Calculated properties

triclinic Cs₃SeS₄ (P-1) by r2SCAN+rVV10 => theoretical VBM–CBM gap 1.5 eV